Computed values

When yttrium palladium selenide (Y2PdSe) (R-3m) is calculated with r2SCAN, the density of states within about 0.4 eV of the Fermi level is 0.638 states/eV per atom. When LaZnGa3 (P-1) is calculated with r2SCAN, the lattice constant a is 5.707 Å, the lattice constant b is 5.754 Å and the lattice constant c is 6.042 Å. We ran MEAM (force field) on the V-Pd compound V4Pd5 (I4/mmm) and found that its elastic constant C44 is 69.26 GPa, its Poisson's ratio (Hill average) is 0.372, its longitudinal speed of sound in a polycrystal is 5.357 km/s, its transverse speed of sound in a polycrystal is 2.420 km/s and its elastic Debye temperature is 333.7 K. When a (110) thin film of tantalum osmium antimonide (TaOsSb) (roughly 13 angstroms thick, using the ordered phase's crystallographic axes, outermost antimony atoms replaced by arsenic) is calculated with MGGAC, the electron affinity is 4.16 eV. When the point defect Va_Zr⁰ in ordered Zr0.25Ti0.75Si0.875Ge0.125 (Cm) (32-site supercell, all Δμ = 0 relative to the elemental phases) is calculated with PET-OMat-S (machine-learned potential), the defect formation energy is 3.30 eV. When the point defect Va_Al⁰ (site 3 of 3) in Ga3Al3PSb5 (Pmm2) (24-site supercell, all Δμ = 0 relative to the elemental phases) is calculated with LAK (remark: doubtful: it includes the strain energy of another functional's geometry), the defect formation energy is 2.40 eV. When the point defect Va_Cl⁰ (site 1 of 2) in potassium sodium yttrium chloride (KNa2YCl6) (R3) (calculated in a cell of 30 atoms) is calculated with v2-sregTM, the net spin moment of the cell is 1.019 μB and the largest spin moment on one atom is 0.222 μB. We ran HSE06 on the (100) surface of Ti-In compound TiIn2 (Cmmm) (8.5 Å thin film) and found that its calculated band gap is 0.00 eV. We ran PBEsol on the (010) surface of ordered Sr0.2Ca0.8S (C2/m) (8.1 Å thin film) and found that its surface energy is 0.95 J/m². When NaC4N3 (P-1) is calculated with r2SCAN+D4, the calculated widest gap near the Fermi level is 4.025 eV and the calculated gap between filled and empty levels is 4.025 eV. When the point defect S_Sn⁰ in lead tin sulfide (PbSnS2) (P-1) (32-site supercell, all Δμ = 0 relative to the elemental phases) is calculated with LDA (remark: doubtful: it includes the strain energy of another functional's geometry), the defect formation energy is 1.40 eV. When Sr2TeBr2 (R-3m) is calculated with r2SCAN+D3(BJ), the hole mass (harmonic mean over directions) is 0.753 m_e. When the point defect S_As⁰ in ScAsS (P4/nmm) (48-site supercell, all Δμ = 0 relative to the elemental phases) is calculated with r2SCAN+D3(BJ) (remark: doubtful), the defect formation energy is -0.05 eV. When the point defect Se_Pt⁰ (site 2 of 5) in PtSeTe (P3m1) (45-site supercell, all Δμ = 0 relative to the elemental phases) is calculated with rVV10, the defect formation energy is 1.36 eV. We ran r2SCAN on the point defect Pb_In (4-fold site) in strontium zinc indium germanide (Sr2Zn4In3Ge) (C222) (1 of 9 replaced) and found that its lattice constant a is 6.412 Å, its lattice constant b is 6.426 Å, its lattice constant c is 11.34 Å, its mean distance from the doped site to its 4 nearest neighbours is 2.782 Å and its change in volume per atom is 1.087 %. We ran PBEsol+DMFT on the (010) surface of MnBiS2Cl (Pnma) (5.7 Å thin film) (remark: not the ground state) and found that its largest lasting moment of a d shell in the paramagnet is 4.832 μB and its largest instantaneous moment of a d shell is 4.850 μB. When the (001) surface of aluminum sulfide (Al5S8) (F-43m) (9.8 Å thin film) is calculated with PBEsol, the surface energy is 0.21 J/m². We ran r2SCAN+D3(BJ) on the (10-10) surface of barium titanium vanadium oxide (BaTiV2O8) (P-3m1) (9.5 Å thin film) and found that its ionization potential is 7.54 eV. When the point defect Co_Cu in Ir-Cu compound IrCu2 (P-3m1) (1 of 18 replaced) is calculated with PBEsol, the substitution energy is 0.51 eV. We ran PBEsol on the Mo-Pd compound MoPd5 (Cmmm) and found that its bulk modulus is 221 GPa. When vanadium manganese sulfide (VMnS4) (P-1) is calculated with vdW-DF-cx, the density of states within about 0.4 eV of the Fermi level is 0.577 states/eV per atom, the spin polarisation near the Fermi level is 24.83 % and the largest spin moment on one atom is 2.786 μB. We ran BEEF-vdW on the point defect Au_Cu (site 1 of 2) in copper niobium oxide (Cu3Nb2O8) (P-1) (1 of 6 replaced) (remark: not the ground state) and found that its net spin moment of the cell is 3.999 μB and its largest spin moment on one atom is 0.572 μB. When the point defect H_i⁰ in barium platinum bismuth oxide (BaPtBiO6) (P312) (27-site supercell, all Δμ = 0 relative to the elemental phases) is calculated with optB86b-vdW (remark: doubtful: it includes the strain energy of another functional's geometry), the defect formation energy is -1.50 eV. We ran vdW-DF-cx on the point defect Va_Pd⁰ (5-fold site) in Sr-Pd-Ag-Bi compound Sr2Pd3AgBi4 (P-4m2) (calculated in a cell of 30 atoms) and found that its density of states within about 0.4 eV of the Fermi level is 0.467 states/eV per atom.